First-principles data

formula & space group & method & σ$_{abs}$/V for a small spherical nanoparticle in water at λ = 400–700 nm [μm²/μm³] & σ$_{abs}$/V for a small spherical nanoparticle in water at λ = 700–1350 nm [μm²/μm³] \\
\hline
MgRh$_2$Zn$_2$ & P4/mbm, No. 127 & DFT-r2SCAN & 23 & 5.1 \\
BaSn$_2$Zn$_2$ & I4/mmm, No. 139 & DFT-r2SCAN & 12 & 4.5 \\
MgPd$_4$Ti$_2$Zn & R-3m, No. 166 & DFT-r2SCAN & 18 & 7.1 \\
BaIrLa$_2$Sr & P4/mmm, No. 123 & DFT-r2SCAN & 26 & 7.4 \\
Ba$_2$CaGa$_3$Pt$_4$ & P-4m2, No. 115 & DFT-r2SCAN & 23 & 8.2 \\
Cu$_3$Sb$_2$Sr & C2/m, No. 12 & DFT-r2SCAN & 13 & 6.9 \\
Hf$_2$MgN$_4$Sc & Imma, No. 74 & DFT-r2SCAN & 4.3 & 35 \\
GeHfMn & I4/mmm, No. 139 & DFT-r2SCAN & 13 & 6.3 \\
WMnRuGa & F-43m & DFT-r2SCAN & 4.9 & 0.96 \\
Ge$_3$PtSr & I4mm, No. 107 & DFT-r2SCAN & 14 & 5.5 \\
CaSc3Al8 & R3m & DFT-r2SCAN & 14 & 4.8 \\
AlAu$_4$CaMg$_2$ & R-3m, No. 166 & DFT-r2SCAN & 14 & 3.3 \\